Task: estimate the r2SCAN result for CsCuVSe3 (Cmc2_1).
Answer: volume per atom 26 Å³/atom

Task: estimate the r2SCAN+rVV10 result for Tl2TcI6 (Fm-3m).
Answer: volume per atom 37 Å³/atom

Task: estimate the r2SCAN result for Li2Sm (P6_3/mmc).
Answer: volume per atom 25 Å³/atom

Q: What does r2SCAN+rVV10 give for MgIn2Po4 (I-42m)?
A: The volume per atom is 38 Å³/atom.

Q: What does r2SCAN give for VMnSb2 (P-3m1)?
A: The volume per atom is 21 Å³/atom.

Task: estimate the r2SCAN+U result for CsCrVF5 (Imma).
Answer: volume per atom 16 Å³/atom

Task: estimate the r2SCAN result for Rb3LiS2 (Ibam).
Answer: volume per atom 36 Å³/atom

Q: What does r2SCAN give for Li3SiB2C2 (P3m1)?
A: The volume per atom is 9 Å³/atom.

Q: What does r2SCAN give for Zn3FeTeSe3 (Pmm2)?
A: The volume per atom is 24 Å³/atom.

Q: What does r2SCAN give for HoBiSe (P4/nmm)?
A: The volume per atom is 27 Å³/atom.

Q: What does r2SCAN+rVV10 give for Cs3Bi2Cl9 (P-3m1)?
A: The volume per atom is 33 Å³/atom.

Q: What does r2SCAN give for vacancy-ordered double perovskite Cs2PtBr6 (Fm-3m)?
A: The volume per atom is 35 Å³/atom.

Q: What does r2SCAN+U give for BaCoGe2O6 (I4/m)?
A: The volume per atom is 16 Å³/atom.

Task: estimate the PBE result for MgV7H8 (Fm-3m).
Answer: volume per atom 8 Å³/atom

Task: estimate the PBE result for TaMoOs4Ga2 (P4/mmm).
Answer: volume per atom 15 Å³/atom

Task: estimate the r2SCAN+U result for Cs2MnBr5 (P4/mmm).
Answer: volume per atom 39 Å³/atom